Formula & Space group & System & Method & Remark & Formation energy per atom [eV/atom] \\
\hline
MgSn₄Se₅ & C2/m, monoclinic & - & optB88-vdW & doubtful: it includes the strain energy of another functional's geometry & -0.7 \\
TaWReS6 & Cm & sheet, 1 layer & r2SCAN meta-GGA & doubtful: it includes the strain energy of another functional's geometry & -1.0 \\